- MgSO4 (space group Cmcm), -2.25% uniaxial strain along [010]: PBE0@PBE computed band gap 8.76 eV